Compound; Theory; Remark; Result
amorphous Ti37Si36Zr27; DFT-r2SCAN; a learned potential made the glass; "density (d) 5.002 g/cm^3; mean coordination number 11.8; avg. bond length 2.910 Å; energy of formation -0.537 eV/atom"
amorphous Co0.75Si0.1P0.15 alloy; DFT-r2SCAN; a learned potential made the glass; "density (d) 7.859 g/cm^3; mean coordination number 11.9; avg. bond length 2.479 Å; energy of formation -0.142 eV/atom"
a-Hf0.56Ta0.3Si0.14O2.15; r²SCAN with HSE06's shift; a learned potential made the glass; "theoretical Tauc gap energy ET 5.09 eV; n at 633 nm 2.025"
amorphous As31Ge6Si6Se57; DFT-r2SCAN; a learned potential made the glass; static dielectric constant 10.1